| crystal | symmetry | system | theory | remark | result |
|---|---|---|---|---|---|
| wurtzite BeO | - | K interstitial (K_i) | DFT-HSE06 | a lower state may be missing; the carriers may be the host's own; this method missed its lab check on levels | zero-phonon transition energy for hole capture by the q = 0 defect 6.92 eV; relaxation energy for hole capture in charge state 0 2.16 eV; average phonon energy for hole capture in charge state 0 100 meV; lower limit of the Huang-Rhys parameter for hole capture at q = 0 21.6; classical energy barrier for hole capture by multiphonon emission at charge 0 2.63 eV; PL peak position for radiative hole capture by the 0 charge state 4.76 eV |
| 3C-SiC | F-43m | Au interstitial (Au_i) | DFT-HSE06 | a lower state may be missing; the guest may have taken a host atom's site; this method missed its lab check on levels | zero-phonon line for electron capture in charge state +2 1.64 eV; Franck–Condon shift for electron capture at charge +2 0.29 eV; average phonon energy for electron capture in charge state +2 80 meV; S (Huang–Rhys, lower bound) for e⁻ capture at q = +2 3.6; classical barrier for electron capture by multiphonon emission at a center of charge +2 1.58 eV; emission peak energy for radiative electron capture in charge state +2 1.35 eV |
| orthorhombic Sb2Se3 | Pnma | Pd at the Sb position (Pd_Sb), Wyckoff position 4c, coordinated by 5 Se at an average distance of 2.84 Å | r2SCAN+rVV10 with HSE06 band edges | - | zero-phonon line for electron capture in charge state 0 0.71 eV; Franck–Condon shift for electron capture at charge 0 0.44 eV; average phonon energy for electron capture in charge state 0 13 meV; S (Huang–Rhys, lower bound) for e⁻ capture at q = 0 33.2; classical barrier for electron capture by multiphonon emission at a center of charge 0 0.04 eV |
| cubic ordered Mg0.25Zn0.75Se | P-43m | C at the Zn position (C_Zn), alloy with an ordered atomic arrangement | DD-RSH-CAM | - | zero-phonon line for electron capture in charge state +2 2.05 eV; Franck–Condon shift for electron capture at charge +2 0.83 eV; average phonon energy for electron capture in charge state +2 21 meV; S (Huang–Rhys, lower bound) for e⁻ capture at q = +2 39.1; classical barrier for electron capture by multiphonon emission at a center of charge +2 0.44 eV; emission peak energy for radiative electron capture in charge state +2 1.22 eV |
| cubic ordered Ga0.25Al0.75P | P-43m | K at the Ga position (K_Ga), alloy with an ordered atomic arrangement | r2SCAN with HSE06 band edges + a polaron self-interaction correction | a charge may not be stable | zero-phonon line for electron capture in charge state -1 0.84 eV; Franck–Condon shift for electron capture at charge -1 0.19 eV; average phonon energy for electron capture in charge state -1 42 meV; S (Huang–Rhys, lower bound) for e⁻ capture at q = -1 4.7; classical barrier for electron capture by multiphonon emission at a center of charge -1 0.54 eV; photoluminescence linewidth at 300 K for recombination of a conduction-band electron with the defect in charge state -1 0.26 eV |
| LiNbO3-type LiTaO3 | - | Pt at the Ta position (Pt_Ta) | DD-RSH-CAM | a charge may not be stable | zero-phonon line for electron capture in charge state 0 4.17 eV; Franck–Condon shift for electron capture at charge 0 1.43 eV; average phonon energy for electron capture in charge state 0 58 meV; S (Huang–Rhys, lower bound) for e⁻ capture at q = 0 24.7; classical barrier for electron capture by multiphonon emission at a center of charge 0 1.32 eV; emission peak energy for radiative electron capture in charge state 0 2.75 eV |
| cubic ordered Ga0.875Al0.125As | F-43m | Au at the Al position (Au_Al), alloy with an ordered atomic arrangement | DFT-HSE06 | may be too deep | zero-phonon transition energy for hole capture by the q = -2 defect 0.88 eV; relaxation energy for hole capture in charge state -2 0.11 eV; average phonon energy for hole capture in charge state -2 24 meV; lower limit of the Huang-Rhys parameter for hole capture at q = -2 4.8; classical energy barrier for hole capture by multiphonon emission at charge -2 1.29 eV; PL peak position for radiative hole capture by the -2 charge state 0.77 eV |
| cubic ordered In0.25Al0.75P | P-43m | Co at the Al position (Co_Al), alloy with an ordered atomic arrangement | DFT-HSE06 | this method missed its lab check on levels | zero-phonon line for electron capture in charge state 0 2.03 eV; Franck–Condon shift for electron capture at charge 0 0.18 eV; average phonon energy for electron capture in charge state 0 35 meV; S (Huang–Rhys, lower bound) for e⁻ capture at q = 0 5.1; classical barrier for electron capture by multiphonon emission at a center of charge 0 4.80 eV; emission peak energy for radiative electron capture in charge state 0 1.85 eV |
| rhombohedral Bi2Se3 | R-3m | interstitial Pt | r2SCAN+rVV10 with HSE06 band edges | a lower state may be missing; this method missed its lab check on levels | zero-phonon transition energy for hole capture by the q = +1 defect 0.46 eV; relaxation energy for hole capture in charge state +1 0.49 eV |
| rutile MgF2 | - | vanadium at the Mg position | DD-RSH-CAM | this method missed its lab check on levels | zero-phonon transition energy for hole capture by the q = 0 defect 8.04 eV; relaxation energy for hole capture in charge state 0 1.93 eV; average phonon energy for hole capture in charge state 0 63 meV; lower limit of the Huang-Rhys parameter for hole capture at q = 0 30.4; classical energy barrier for hole capture by multiphonon emission at charge 0 4.84 eV; PL peak position for radiative hole capture by the 0 charge state 6.11 eV |
| rhombohedral LaAlO3 | R-3c | Ag at the Al position (Ag_Al) | r2SCAN with HSE06 band edges | - | zero-phonon line for electron capture in charge state 0 2.69 eV; Franck–Condon shift for electron capture at charge 0 1.01 eV; average phonon energy for electron capture in charge state 0 77 meV; S (Huang–Rhys, lower bound) for e⁻ capture at q = 0 13.2; classical barrier for electron capture by multiphonon emission at a center of charge 0 0.70 eV; photoluminescence linewidth at 300 K for recombination of a conduction-band electron with the defect in charge state 0 0.69 eV |
| CdTe | - | Ti interstitial (Ti_i) | DFT-HSE06 | a lower state may be missing; this method missed its lab check on levels | zero-phonon transition energy for hole capture by the q = +1 defect 1.17 eV; relaxation energy for hole capture in charge state +1 0.21 eV; average phonon energy for hole capture in charge state +1 15 meV; lower limit of the Huang-Rhys parameter for hole capture at q = +1 13.7; classical energy barrier for hole capture by multiphonon emission at charge +1 1.10 eV; PL peak position for radiative hole capture by the +1 charge state 0.96 eV |
| 3R-MoS2 | - | Ba at the Mo position (Ba_Mo) | DFT-HSE06 | - | zero-phonon transition energy for hole capture by the q = -2 defect 0.91 eV; relaxation energy for hole capture in charge state -2 0.05 eV; PL peak position for radiative hole capture by the -2 charge state 0.86 eV; emission FWHM at 300 K for hole capture in charge state -2 0.12 eV |
| α-TeO2 | - | Rh at the Te position (Rh_Te) | r2SCAN with HSE06 band edges | - | zero-phonon transition energy for hole capture by the q = -2 defect 2.53 eV; relaxation energy for hole capture in charge state -2 1.10 eV; average phonon energy for hole capture in charge state -2 37 meV; lower limit of the Huang-Rhys parameter for hole capture at q = -2 29.4; classical energy barrier for hole capture by multiphonon emission at charge -2 0.46 eV; emission FWHM at 300 K for hole capture in charge state -2 0.61 eV |
| cubic ordered In0.25Al0.75As | P-43m | Au at the Al position (Au_Al), alloy with an ordered atomic arrangement | DD-RSH-CAM | - | zero-phonon transition energy for hole capture by the q = -2 defect 1.19 eV; relaxation energy for hole capture in charge state -2 0.17 eV; average phonon energy for hole capture in charge state -2 24 meV; lower limit of the Huang-Rhys parameter for hole capture at q = -2 6.8; classical energy barrier for hole capture by multiphonon emission at charge -2 1.59 eV; PL peak position for radiative hole capture by the -2 charge state 1.02 eV |
| luzonite Ga0.75Al0.25As | - | Ba at the Ga position (Ba_Ga), alloy with an ordered atomic arrangement | r2SCAN with HSE06 band edges | this method missed its lab check on levels | zero-phonon line for electron capture in charge state 0 0.93 eV; Franck–Condon shift for electron capture at charge 0 0.26 eV; average phonon energy for electron capture in charge state 0 17 meV; classical barrier for electron capture by multiphonon emission at a center of charge 0 0.44 eV; photoluminescence linewidth at 300 K for recombination of a conduction-band electron with the defect in charge state 0 0.28 eV |